DFT results

Ba2NiGe3 in Fddd | GGA-PBE | net magnetic moment μ: 0.00 μ_B/atom
FeAl2O4 in Fd-3m, +0.75% biaxial strain in the (001) plane | GGA-PBEsol | net magnetic moment μ: 0.00 μ_B/atom
ZnMnTe2 in R-3m, No. 166, +2.4% strain along the [0001] axis, no transverse cell relaxation | GGA-PBEsol | net magnetic moment μ: 0.95 μ_B/atom
CrLiNaO3 in P1, No. 1 | r²SCAN | net magnetic moment μ: 0.33 μ_B/atom
Co2Na2O3 in P2_1/c, No. 14 | PBE+U | net magnetic moment μ: 0.00 μ_B/atom
ZnCdNi4O8 in F-43m, on the lattice of ZnCdRh4O8 | GGA-PBEsol | net magnetic moment μ: 0.28 μ_B/atom
rhombohedral FeLaO3, magnetic ordering: ferromagnetic | SCAN | net magnetic moment μ: 0.96 μ_B/atom; vs lab value: FeLaO3 (orthorhombic perovskite, Pnma): saturation moment per atom = 0.0088 μB (single crystal, in a saturating field, weak ferromagnetic moment of canted antiferromagnet)
Co6ZrHfB in P4mm, No. 99, (100) biaxial strain, ε = -2.4% | GGA-PBE | net magnetic moment μ: 0.29 μ_B/atom
CoZr2Si2 in C2/m, No. 12 | GGA-PBE | net magnetic moment μ: 0.00 μ_B/atom
CrTiSr2Te6 in P-3m1, No. 164 | GGA-PBE | net magnetic moment μ: 0.28 μ_B/atom
NiBr2 in P-3m1, No. 164 | LDA | net magnetic moment μ: 0.66 μ_B/atom
VAuBa2O6 in I4/mmm, No. 139 | PBE+U | net magnetic moment μ: 0.00 μ_B/atom
Al4AgNiCo2 in Pmmm, No. 47, -0.5% [100] uniaxial strain | GGA-PBEsol | net magnetic moment μ: 0.12 μ_B/atom
AgFeP in P-62m | LDA | net magnetic moment μ: 0.87 μ_B/atom
Ga3V in Pm-3n, No. 223, at 20 GPa | WC (remark: not the ground state) | net magnetic moment μ: 0.10 μ_B/atom
Au2PtNi in P-6m2, No. 187 | LDA | net magnetic moment μ: 0.06 μ_B/atom
NiAs-type CrSb | WC | net magnetic moment μ: 1.41 μ_B/atom
CoIrAl2 in Fm-3m, on the lattice of LiIrAl2 | PW91 | net magnetic moment μ: 0.06 μ_B/atom
BiCeSe2Cl2 in P4mm, No. 99 | TPSS | net magnetic moment μ: 0.15 μ_B/atom
SnNiBr6 in R3, No. 146 | r2SCAN0 | net magnetic moment μ: 0.25 μ_B/atom
Ni5Ru4EuSi4 in I4/mcm, No. 140 | PBE+U | net magnetic moment μ: 0.49 μ_B/atom
CrTaN2 in R-3m | revPBE | net magnetic moment μ: 0.47 μ_B/atom
Mn2Ca2N in P4/mmm, No. 123, (001) biaxial strain, ε = +0.5% | r2SCAN+rVV10 | net magnetic moment μ: 0.00 μ_B/atom
NiRhMnGe in F-43m, No. 216 | GGA-PBEsol | net magnetic moment μ: 1.02 μ_B/atom
MgMnRu3O8 in P63mc | PBE+U | net magnetic moment μ: 0.00 μ_B/atom
V2NbHfO8 in P2, No. 3 | GGA-PBE | net magnetic moment μ: 0.25 μ_B/atom
FeNi2Ge in P4/mmm, -2% biaxial strain in the (001) plane | GGA-PBEsol (remark: not the ground state) | net magnetic moment μ: 0.58 μ_B/atom
SnMnTi in P321, No. 150 | GGA-PBE | net magnetic moment μ: 0.00 μ_B/atom
FeNi3B4 in Pm | GGA-PBE | net magnetic moment μ: 0.09 μ_B/atom
WVN2 in R-3m, No. 166, constrained to the ZrWN2 lattice | AM05 | net magnetic moment μ: 0.38 μ_B/atom
Fe5SiC2 in Fmm2, No. 42 | GGA-PBE | net magnetic moment μ: 0.29 μ_B/atom
SnMn in P4/mmm, No. 123 | GGA-PBE | net magnetic moment μ: 1.69 μ_B/atom